Computed values

Compound; Space group; Functional; Result
AuO8P2Ru; #2; r²SCAN; "electron density of states mass 4.9 m_e; effective density of conduction states at 300 K 2.7e+20 per cm³; distance to the next conduction band of its spin 0.10 eV; hole mass 2.3 m_e; hole density of states mass 5.9 m_e; effective density of valence states at 300 K 3.6e+20 per cm³"
Cu2ZnGeTe2S2; C2; r²SCAN; "electron density of states mass 0.19 m_e; effective density of conduction states at 300 K 2.1e+18 per cm³; distance to the next conduction band 1.26 eV; hole mass 0.81 m_e; hole density of states mass 1.5 m_e; effective density of valence states at 300 K 4.7e+19 per cm³"
BiZrO4; P-1; r²SCAN; "electron density of states mass 1.2 m_e; effective density of conduction states at 300 K 3.2e+19 per cm³; distance to the next conduction band 0.41 eV; hole mass 4.5 m_e; hole density of states mass 4.5 m_e; effective density of valence states at 300 K 2.4e+20 per cm³"
F2O4V3; #1; r²SCAN+U; "electron density of states mass 4.5 m_e; effective density of conduction states at 300 K 2.4e+20 per cm³; distance to the next conduction band of its spin 0.06 eV; distance to the conduction bottom of the other spin 1.35 eV; hole mass 3.5 m_e; hole density of states mass 4.2 m_e"
NaBi2ScO6; R3; r²SCAN; "electron density of states mass 0.53 m_e; effective density of conduction states at 300 K 9.6e+18 per cm³; distance to the next conduction band 3.69 eV; hole mass 1.8 m_e; hole density of states mass 6.2 m_e; effective density of valence states at 300 K 3.9e+20 per cm³"
FSeY; #166; r²SCAN; "electron density of states mass 1.4 m_e; effective density of conduction states at 300 K 4.4e+19 per cm³; distance to the next conduction band 1.55 eV; hole mass 0.72 m_e; hole density of states mass 1.3 m_e; effective density of valence states at 300 K 3.6e+19 per cm³"
C22H36CoN6O12; #2; r²SCAN+rVV10; "electron density of states mass 13 m_e; effective density of conduction states at 300 K 1.2e+21 per cm³; distance to the next conduction band of its spin 0.21 eV; distance to the conduction bottom of the other spin 0.22 eV; hole density of states mass 9.1 m_e; effective density of valence states at 300 K 6.9e+20 per cm³"
CsLiMoO4; F-43m; r²SCAN; "electron density of states mass 6.1 m_e; effective density of conduction states at 300 K 3.7e+20 per cm³; distance to the next conduction band 0.20 eV; hole mass 4.1 m_e; hole density of states mass 17 m_e; effective density of valence states at 300 K 1.8e+21 per cm³"
Li4CeY3Se8; R-3m; r²SCAN; "electron density of states mass 0.97 m_e; effective density of conduction states at 300 K 2.4e+19 per cm³; distance to the next conduction band of its spin 0.00 eV; hole density of states mass 21 m_e; effective density of valence states at 300 K 2.3e+21 per cm³; distance to the next valence band of its spin 1.36 eV"
FeInLa3S7; #173; r²SCAN; "electron density of states mass 7.1 m_e; effective density of conduction states at 300 K 4.8e+20 per cm³; distance to the next conduction band of its spin 0.19 eV; hole mass 4.8 m_e; hole density of states mass 5.9 m_e; effective density of valence states at 300 K 3.6e+20 per cm³"
C12H12CoN10O2; #14; r²SCAN+rVV10; "electron density of states mass 18 m_e; effective density of conduction states at 300 K 1.9e+21 per cm³; distance to the next conduction band of its spin 0.34 eV; hole density of states mass 14 m_e; effective density of valence states at 300 K 1.3e+21 per cm³; distance to the next valence band of its spin 0.08 eV"
AlB2Na3O6; #164; r²SCAN; "electron density of states mass 0.55 m_e; effective density of conduction states at 300 K 1e+19 per cm³; distance to the next conduction band 2.16 eV; hole mass 1.6 m_e; hole density of states mass 3.0 m_e; effective density of valence states at 300 K 1.3e+20 per cm³"
CrNO5Ta2; #31; r²SCAN+U; "electron density of states mass 1.2 m_e; effective density of conduction states at 300 K 3.4e+19 per cm³; distance to the next conduction band of its spin 0.16 eV; hole mass 5.9 m_e; hole density of states mass 7.2 m_e; effective density of valence states at 300 K 4.9e+20 per cm³"
BiBr6MgTl; #163; r²SCAN+rVV10; "electron density of states mass 3.0 m_e; effective density of conduction states at 300 K 1.3e+20 per cm³; distance to the next conduction band 0.00 eV; hole mass 1.2 m_e; hole density of states mass 1.1 m_e; effective density of valence states at 300 K 2.8e+19 per cm³"
Ba2OTe; P4/nmm; r²SCAN+rVV10; "electron density of states mass 0.44 m_e; effective density of conduction states at 300 K 7.3e+18 per cm³; distance to the next conduction band 0.67 eV; hole mass 0.98 m_e; hole density of states mass 3.0 m_e; effective density of valence states at 300 K 1.3e+20 per cm³"
F2Sn; #164; r²SCAN+rVV10; "electron density of states mass 1.9 m_e; effective density of conduction states at 300 K 6.5e+19 per cm³; distance to the next conduction band 0.82 eV; hole mass 2.2 m_e; hole density of states mass 2.5 m_e; effective density of valence states at 300 K 1e+20 per cm³"